Calculated properties

We ran r2SCAN+rVV10 on the band of the bend of NH bonded to two Si (the higher in wavenumber of 2 such; 2 modes per cell) at the reacting site before the step N-H* + MoF6 → N-MoF5* + HF on (0001) surface of β-Si₃N₄ bearing 6.0 NH₂ and 6.0 NH per square nanometer (cell covering 1.5 square nanometres) (remark: not checked against measurements) and found that its infrared intensity (per cell, field normal to the surface) is 25 km/mol.
We ran PBEsol on the band of the O-H stretch of hydrogen-bonded OH bonded to Si (one mode per cell) at the reacting site before the step O-H* + O-MoCl4* → (O)2MoCl3* + HCl (earlier: MoCl5 binds at O-H and loses Cl as HCl) on amorphous SiO2 with 4.1 OH per nm² (1.5 nm² cell) (remark: not checked against measurements; one small patch, and a learned potential made the glass) and found that its infrared intensity (per cell, field normal to the surface) is 6.0 km/mol.
When the band of the umbrella of SiH3 bonded to Ge (2 modes per cell) at the reacting site after the step Si2H6(g) → SiH3* + SiH3* (at two bonded surface atoms (bare Ge and bare Ge)) on Si(110) covered with hydrogen except at the reacting site (cell covering 1.3 square nanometres) is calculated with PBEsol (remark: not checked against measurements; the product may have lower forms), the infrared intensity (per cell, field normal to the surface) is 140 km/mol.
We ran r2SCAN+rVV10 on the band of the O-H stretch of weakly hydrogen-bonded OH bonded to two Al (mixed with the O-H stretch of OH bonded to two Al; one mode per cell) at the reacting site after the step O-H* + SiH2Cl2 → O-SiH2Cl* + HCl on hydroxylated α-Al₂O₃(0001) slab bearing 15.3 bridging OH per square nanometer of surface (cell covering 1.4 square nanometres) (remark: not checked against measurements; the product may have lower forms) and found that its infrared intensity (per cell, field normal to the surface) is 120 km/mol.